First-principles data

r²SCAN predicts that a suspended (111)-oriented film, 3.11 nm in thickness, of NiSi2 (nickel disilicide) (Fm-3m, cubic) (atomic layers: 30, termination: Si on Ni (both faces), unrelaxed first interlayer spacing: 0.78 Å, temperature: 300 K, current direction: [10-1]) (remark: not checked against measurements) has a ballistic conductance per width of 18.5 G₀/nm, a ballistic conductance per cross-sectional area of 0.462 ×10¹⁵ S/m², a ratio to the bulk's ballistic conductance per area of 0.838 and a ratio to the bulk's conductivity (at the same constant relaxation time) of 0.686.
RPBE on rescaled r²SCAN geometries gives a suspended (111)-oriented film, 0.92 nm in thickness, of CoSi2 (cobalt disilicide) (Fm-3m, cubic) (atomic layers: 9, termination: Si on Co (both faces), unrelaxed first interlayer spacing: 0.77 Å, temperature: 300 K, current direction: [1-21]) (remark: not checked against measurements) a ballistic conductance per width (Fermi level shifted by -0.2 eV) of 12.4 G₀/nm, a ballistic conductance per width (Fermi level shifted by -0.1 eV) of 12.6 G₀/nm, a ballistic conductance per width (Fermi level shifted by +0.1 eV) of 9.68 G₀/nm and a ballistic conductance per width (Fermi level shifted by +0.2 eV) of 7.74 G₀/nm.
RPBE on rescaled r²SCAN geometries gives a suspended (110)-oriented film, 0.63 nm in thickness, of RhAl (rhodium aluminide) (Pm-3m, cubic) (3 atomic planes, ordered array of 8 H adatoms per nm² on the upper surface, at 300 K, current flow in the [1-10] direction) (remark: not checked against measurements) a ballistic conductance per width of 4.87 G₀/nm, a ballistic conductance per cross-sectional area of 0.590 ×10¹⁵ S/m², a ratio to the bulk's ballistic conductance per area of 1.41, a ratio to the bulk's conductivity (at the same constant relaxation time) of 1.09 and a ratio to the clean film's ballistic conductance (along the same crystal direction) of 0.891.
RPBE on rescaled r²SCAN geometries predicts that a suspended (110)-oriented film, 0.42 nm in thickness, of AlIr (Pm-3m, cubic) (at 300 K, for charge transport in the [1-10] direction in a slab of 2 atomic planes) (remark: not checked against measurements) has a ballistic conductance per width of 7.37 G₀/nm, a ballistic conductance per cross-sectional area of 1.33 ×10¹⁵ S/m², a ratio to the bulk's ballistic conductance per area of 4.15 and a ratio to the bulk's conductivity (at the same constant relaxation time) of 3.12.
PBEsol on rescaled r²SCAN geometries gives a suspended (100)-oriented film, 0.64 nm in thickness, of TiN (titanium mononitride) (Fm-3m, cubic) (at 300 K, for charge transport in the [001] direction in a slab of 3 atomic planes) (remark: not checked against measurements) a ballistic conductance per width of 8.83 G₀/nm, a ballistic conductance per cross-sectional area of 1.08 ×10¹⁵ S/m², a ratio to the bulk's ballistic conductance per area of 0.957 and a ratio to the bulk's conductivity (at the same constant relaxation time) of 0.913.
PBEsol on rescaled r²SCAN geometries predicts that a suspended (100)-oriented film, 1.75 nm in thickness, of CoSi (cobalt monosilicide) (P2_13, cubic) (slab of 32 atomic layers ending in Co/Si on each side, both truncated 1.32 Å above the next Co/Si plane, 300 K, current flow along the in-plane <100> axis of higher conductance) (remark: not checked against measurements; functionals differ widely on its moments) has a ballistic conductance per width (Fermi level shifted by -0.2 eV) of 5.04 G₀/nm, a ballistic conductance per width (Fermi level shifted by -0.1 eV) of 4.83 G₀/nm, a ballistic conductance per width (Fermi level shifted by +0.1 eV) of 5.67 G₀/nm and a ballistic conductance per width (Fermi level shifted by +0.2 eV) of 6.38 G₀/nm.
PBEsol on rescaled r²SCAN geometries gives a suspended (111)-oriented film, 1.15 nm in thickness, of Al (aluminium) (Fm-3m, cubic) (at 300 K, for charge transport in the [1-21] direction in a slab of 5 atomic planes) (remark: not checked against measurements) a ballistic conductance per width of 21.2 G₀/nm, a ballistic conductance per cross-sectional area of 1.41 ×10¹⁵ S/m², a ratio to the bulk's ballistic conductance per area of 0.943 and a ratio to the bulk's conductivity (at the same constant relaxation time) of 0.792.
RPBE on rescaled r²SCAN geometries predicts that a suspended (0001)-oriented film, 3.02 nm in thickness, of MoP (molybdenum monophosphide) (P-6m2, hexagonal) (thickness 19 atomic layers, two Mo-terminated surfaces, T = 300 K, I ∥ [11-20]) (remark: not checked against measurements) has a ballistic conductance per width of 23.3 G₀/nm, a ballistic conductance per cross-sectional area of 0.594 ×10¹⁵ S/m², a ratio to the bulk's ballistic conductance per area of 0.984 and a ratio to the bulk's conductivity (at the same constant relaxation time) of 0.701.
r²SCAN gives a free-standing 3.05 nm thick (10-10) film of Ru (P63/mmc) (26 atomic layers, both faces Ru-terminated and cut 0.78 Å above the next layer, 300 K, current along [1-210]) (remark: not checked against measurements; magnetic here, unlike the bulk, perhaps spuriously; functionals differ widely on its moments) a ballistic conductance per width of 49.2 G₀/nm, a ballistic conductance per cross-sectional area of 1.25 ×10¹⁵ S/m², a ratio to the bulk's ballistic conductance per area of 0.857, a ratio to the bulk's conductivity (at the same constant relaxation time) of 0.727 and a share of the ballistic conductance in the majority spin channel of 51 %.
r²SCAN gives a suspended (100)-oriented film, 0.75 nm in thickness, of RuAl (ruthenium monoaluminide) (Pm-3m, cubic) (5 atomic layers, Al-terminated on both sides, ordered H adlayer of 5.6 atoms/nm² on the top surface, T = 300 K, transport along [010]) (remark: not checked against measurements) a ballistic conductance per width of 4.84 G₀/nm, a ballistic conductance per cross-sectional area of 0.503 ×10¹⁵ S/m², a ratio to the bulk's ballistic conductance per area of 0.397, a ratio to the bulk's conductivity (at the same constant relaxation time) of 0.376 and a ratio to the clean film's ballistic conductance (along the same crystal direction) of 1.01.
RPBE on rescaled r²SCAN geometries predicts that a free-standing 1.84 nm thick (110) film of CuAl2 (I4/mcm) (17 atomic layers, both faces Al-terminated and cut 1.35 Å above the next Al layer, with 4.9 H atoms/nm² adsorbed in an ordered layer on the top face, 300 K, current along [1-1-1]) (remark: not checked against measurements) has a ballistic conductance per width of 16.5 G₀/nm, a ballistic conductance per cross-sectional area of 0.683 ×10¹⁵ S/m², a ratio to the bulk's ballistic conductance per area of 0.703, a ratio to the bulk's conductivity (at the same constant relaxation time) of 0.485 and a ratio to the clean film's ballistic conductance (along the same crystal direction) of 0.848.
r²SCAN gives a suspended (100)-oriented film, 1.29 nm in thickness, of NiAl (nickel monoaluminide) (Pm-3m, cubic) (9 atomic layers, Al-terminated on both sides, ordered F adlayer of 6.1 atoms/nm² on the top surface, T = 300 K, transport along [010]) (remark: not checked against measurements) a ballistic conductance per width (Fermi level shifted by -0.2 eV) of 15.4 G₀/nm, a ballistic conductance per width (Fermi level shifted by -0.1 eV) of 15.1 G₀/nm, a ballistic conductance per width (Fermi level shifted by +0.1 eV) of 15.3 G₀/nm and a ballistic conductance per width (Fermi level shifted by +0.2 eV) of 14.0 G₀/nm.